We ran PBEsol on HSE06 geometries on substitutional N on the C site paired with a Si monovacancy (NC–VSi) in 4H-silicon carbide (P6_3mc) (4H, charge state -2, S = 1/2, hexagonal C and quasi-cubic Si sites, approximately C1 symmetry) and found that its total spin population on the C atoms is 0.91 electrons, its total spin population on the N atoms is 0.01 electrons and its total spin population on the Si atoms is 0.09 electrons.